| Formula | Theory | Initial-state S-F bond length for the ligand that is lost [Å] | Total Wiberg-Mayer bond order to the dissociating ligand | Relaxed bond stiffness (inverse compliance) of the bond being cleaved [N/m] | QTAIM charge of the leaving ligand in the reactant [e] | Electronic dissociation energy to unrelaxed fragments [kJ mol⁻¹] |
|---|---|---|---|---|---|---|
| the gas-phase reaction SF2 → SF + F | PBE0-D3(BJ) | 1.592 | 0.81 | 493 | -0.66 | 371 |